Computed values

formula	symmetry	theory	reflectance (450 nm) [%]	reflectance (550 nm) [%]	reflectance (633 nm) [%]	reflectance (650 nm) [%]
PdSb2Sm	P4/nmm, No. 129	r²SCAN	46	42	55	58
Au4Cu5Ta	P4/mmm, No. 123	r²SCAN	53	61	60	61
Al4Pt3TiY2	P-4m2, No. 115	r²SCAN	46	56	58	58
CaGa3Pd2	P6/mmm, No. 191	r²SCAN	39	55	64	65
Co4Ga3Sc	P4/mmm, No. 123	r²SCAN	47	49	49	49
CuGa2Sc2	P4/mbm, No. 127	r²SCAN	51	49	53	55
AlAu3Sr4	Pmm2, No. 25	r²SCAN	39	48	61	62
YSc2Cu4Ge4	Immm	r²SCAN	50	50	50	50
Ge3Sm2Zn6	P-62m, No. 189	r²SCAN	62	60	60	60
B2Fe2Lu	I4/mmm, No. 139	r²SCAN	51	56	54	54
Ba2RhPt3As4	P-4m2	r²SCAN	33	39	51	53
B2RuTa2	P4/mnc, No. 128	r²SCAN	50	51	52	53
Ag3Mg6Sr2	P-62m, No. 189	r²SCAN	74	81	83	83
La4NiPt2	C2/m, No. 12	r²SCAN	46	51	51	52
CaPd6Sb	P4/mmm, No. 123	r²SCAN	56	59	60	60
Ge2HoIr	Immm, No. 71	r²SCAN	44	43	41	41